trigonal BaCaZn2Pb2 (space group P-3m1) was studied in DFT (r2SCAN), where its ρ equals 6.982 g/cm³, its average distance from each atom to its closest neighbor equals 2.992 Å, its a equals 4.772 Å, its c equals 8.715 Å and its avg. NN distance at the Pb site (3 neighbors) equals 2.792 Å. Within DFT (r2SCAN), orthorhombic Ta2TiW5 (space group Pmm2) is found to have a ρ of 16.56 g/cm³, an average distance from each atom to its closest neighbor of 2.611 Å, an a of 5.111 Å, a b-axis length of 5.123 Å, a c of 5.089 Å and an avg. NN distance at the Ti site (14 neighbors) of 2.969 Å. tetragonal Sc4NbV3Si4 (space group I-42m) was studied in DFT (r2SCAN), where its ρ equals 4.356 g/cm³, its average distance from each atom to its closest neighbor equals 2.632 Å, its a equals 5.321 Å, its c equals 14.49 Å, its mean bond length at the Nb site for 8-fold coordination equals 2.646 Å and its mean bond length at the V site for 8-fold coordination equals 2.621 Å. tetragonal Mn4Al3Si (space group P4/mmm) was studied in DFT (PBEsol), where its ρ equals 5.707 g/cm³, its average distance from each atom to its closest neighbor equals 2.476 Å, its a equals 2.838 Å, its c equals 11.87 Å and its Mn-site bond distance averaged over the first neighbor shell equals 2.590 Å. trigonal Ti6Sc2O (space group P-3m1) was studied in DFT (r2SCAN), where its ρ equals 4.257 g/cm³, its average distance from each atom to its closest neighbor equals 2.286 Å, its a equals 6.099 Å, its c equals 4.760 Å and its avg. NN distance at the Sc site (12 neighbors) equals 3.023 Å. trigonal Y2O2Te (space group P-3m1) was studied in DFT (r2SCAN), where its ρ equals 5.892 g/cm³, its average distance from each atom to its closest neighbor equals 2.436 Å, its a equals 3.905 Å, its c equals 7.201 Å and its avg. NN distance at the O site (4 neighbors) equals 2.304 Å. tetragonal Ti2GaSb3 (space group P-4m2) was studied in DFT (r2SCAN), where its ρ equals 7.239 g/cm³, its average distance from each atom to its closest neighbor equals 2.825 Å, its a equals 3.820 Å, its c equals 8.342 Å and its avg. NN distance at the Ti site (9 neighbors) equals 2.899 Å. Within hybrid DFT (HSE06), hexagonal KCsS (space group P6_3/mmc) is found to have a ρ of 3.202 g/cm³, an average distance from each atom to its closest neighbor of 3.448 Å, an a of 5.693 Å, a c of 7.540 Å and an avg. NN distance at the Cs site (3 neighbors) of 3.287 Å. monoclinic InGaAl2P3Sb (space group Cm) was studied in hybrid DFT (HSE06), where its ρ equals 3.984 g/cm³, its average distance from each atom to its closest neighbor equals 2.422 Å, its a equals 13.38 Å, its b-axis length equals 4.060 Å, its c equals 7.058 Å and its conventional-cell β equals 99.86 °. tetragonal Cd4SSe3 (space group P-4m2) was studied in DFT (r2SCAN), where its ρ equals 5.338 g/cm³, its average distance from each atom to its closest neighbor equals 2.618 Å, its a equals 4.295 Å, its c equals 12.12 Å and its avg. NN distance at the Cd site (4 neighbors) equals 2.629 Å. Within DFT (r2SCAN), trigonal Ta2V3CN4 (space group P3m1) is found to have a ρ of 10.06 g/cm³, an average distance from each atom to its closest neighbor of 2.123 Å, an a of 2.851 Å, a c of 13.66 Å and an avg. NN distance at the V site (6 neighbors) of 2.106 Å. Within DFT (r2SCAN), orthorhombic In4NAs3 (space group Pmm2) is found to have a ρ of 5.881 g/cm³, an average distance from each atom to its closest neighbor of 2.411 Å, an a of 4.113 Å, a b-axis length of 8.327 Å, a c of 5.755 Å and an avg. NN distance at the As site (4 neighbors) of 2.623 Å. Within DFT (r2SCAN), orthorhombic Nb4Pt (space group Fmmm) is found to have a ρ of 10.83 g/cm³, an average distance from each atom to its closest neighbor of 2.773 Å, an a of 3.494 Å, a b-axis length of 4.359 Å, a c of 22.83 Å and an avg. NN distance at the Pt site (14 neighbors) of 2.957 Å. PtAgCu6 (space group P4/mmm) was studied in DFT (r2SCAN), where its ρ equals 11.18 g/cm³, its average distance from each atom to its closest neighbor equals 2.602 Å, its a equals 3.716 Å, its c equals 7.365 Å and its avg. NN distance at the Ag site (12 neighbors) equals 2.634 Å. trigonal SrTlO6I (space group P312) was studied in DFT (r2SCAN), where its ρ equals 6.196 g/cm³, its average distance from each atom to its closest neighbor equals 2.005 Å, its a equals 5.529 Å, its c equals 5.212 Å and its avg. NN distance at the Sr site (6 neighbors) equals 2.548 Å. hexagonal RbICl2 (space group P6_3/mmc) was studied in DFT (r2SCAN), where its ρ equals 2.498 g/cm³, its average distance from each atom to its closest neighbor equals 2.761 Å, its a equals 5.323 Å, its c equals 15.34 Å and its avg. NN distance at the Rb site (6 neighbors) equals 3.323 Å.